[HISS + one-dimensional multiphonon theory with HSE06 coupling] 4H-silicon carbide, complex of Mg incorporated on the Si sublattice and a C antisite on the Si site (Mg_{Si}–C_{Si}), hexagonal and quasi-cubic Si sites, net spin 2 μB at charge 0 and 1 μB at charge -1, metastable configuration at charge -1 (remark: the spin is unsure; from an extrapolated curve; near or past the s-wave limit, so it only shows fast capture; such values missed their lab check badly, and real capture can be far faster): direct multiphonon capture cross-section at 300 K (hole capture at charge -1) = 1.9e-14 cm²